DFT results

r2SCAN+rVV10 run on NH adsorbate on the (0001) surface of α-quartz SiO2 with a geminal silanol coverage of 9.7 per nm², intact molecule, surface coverage 0.70 nm^-2 (remark: at best metastable, as a reacted form is lower in r2SCAN+rVV10) finished: deformation energy of the surface = 1.65 eV, deformation energy of the adsorbate = 0.01 eV, interaction energy of the deformed adsorbate and surface = -2.01 eV, nonlocal dispersion term of the adsorption energy = -0.12 eV, zero-point energy change on adsorption = 0.23 eV, highest harmonic wavenumber of the adsorbate = 3439 cm-1
r2SCAN+rVV10 run on Ti(NMe2)4 adsorbed on Si(100)-(2×1), with one H on each dimer atom, coverage 0.85 per nm², intact finished: deformation energy of the surface = 0.01 eV, deformation energy of the adsorbate = 0.02 eV, interaction energy of the deformed adsorbate and surface = -0.64 eV, nonlocal dispersion term of the adsorption energy = -0.49 eV